Compound; Symmetry; Case; Functional; Remark; E_surf [J/m^2]; observed
zinc-blende BP; F-43m; (110) surface, 16.0 Å film; PET-MAD-S 1.6 (machine-learned potential); -; 2.13; -
(100) NbAsP surface; C2/m; t_film = 4.0 Å; PBEsol; -; 2.12; -
(110) L10 AuCu surface; P4/mmm; t_film = 10.0 Å; EAM (force field); -; 1.42; -
strontiofluorite (SrF2); -; (311) slab, t_film = 10.4 Å; PBE; doubtful: it includes the strain energy of another functional's geometry; 0.88; SrF2 (fluorite, Fm-3m): surface energy = 0.26 J/m² (controlled cleavage)
Hg2SeTe; P3m1; (11-20) surface, 4.4 Å film; PBEsol; doubtful: it includes the strain energy of another functional's geometry; 0.11; -
(11-20) ordered Cs0.5K0.5Br surface; R-3m; t_film = 7.5 Å; PBE+D3(BJ); doubtful: it includes the strain energy of another functional's geometry; 0.28; -
(11-20) In2CS surface; P3m1; t_film = 5.7 Å; PBE; -; 0.81; -
(111) L12 TaCo3 surface; -; t_film = 10.5 Å; PBEsol; -; 3.08; -
(101) CuO surface; P4_2/mmc; t_film = 5.1 Å; PBE+D3; doubtful: it includes the strain energy of another functional's geometry; 0.81; -
(010) Nb3TiO8 surface; Cmmm; t_film = 10.4 Å; PW91; doubtful: it includes the strain energy of another functional's geometry; 0.68; -
(100) InGa2As3 surface; Imm2; t_film = 6.1 Å; LDA; -; 0.77; -
(110) NaBi surface; P4/mmm; t_film = 9.6 Å; PBE+D3; -; 0.45; -